Simulation summary

According to r²SCAN on HSE06 geometries, a nearest-neighbor B_Al–S_N pair in wurtzite AlN (charge 0, spin 1/2, about Cs symmetry, nucleus: Al with 4 N at 1.90 to 1.97 Å, 3.24 Å from the atom with the most spin) (remark: this charge is never the stable one; the isotropic part lacks core polarization) has an isotropic hyperfine parameter a for ²⁷Al of 97.4 MHz and a ²⁷Al dipolar hyperfine coupling b (A_∥ = a_iso + 2b) of 3.27 MHz.
At the DD-PBE0 on HSE06 geometries level, a nearest-neighbor Ga_Al–Mg_Al pair in alpha-Al2O3 (R-3c, no. 167) (charge 0, spin 1/2, about C1 symmetry, nucleus: Al with 6 O at 1.83 to 2.00 Å, 1.95 Å from the atom with the most spin) (remark: the isotropic part lacks core polarization) shows an isotropic hyperfine parameter a for ²⁷Al of -13.9 MHz and a ²⁷Al dipolar hyperfine coupling b (A_∥ = a_iso + 2b) of 0.97 MHz.